Simulation summary

Calculations on NbNiSi (F-43m, #216) (at p = 3 GPa) with WC yield a density of states within about 0.2 eV of the Fermi level of 0.875 states/eV per atom and a mean Fermi velocity of 3.302 10⁵ m/s.

Calculations on Cd2Zn2S3Se (P3m1, #156) (uniaxial strain ∥ [1-100]: +3.6%, transverse dimensions constant) with PBE+D3(BJ) yield a hole mass (harmonic mean over directions) of 0.393 m_e, an energy relative to the unstrained cell of 7.940 meV/atom and a uniaxial stress, positive in tension of 3.039 GPa.

Calculations on InAlN2 (P3m1) (+2% uniaxial strain along [0001]) with DFT (LDA) yield a volume of 12.8 Å³/atom.

Calculations on MoAg (Cmmm, #65) (-2% uniaxial deformation along [001]) with DFT (PBE) yield a density of states within about 0.2 eV of the Fermi level of 0.726 states/eV per atom and a mean Fermi velocity of 5.641 10⁵ m/s.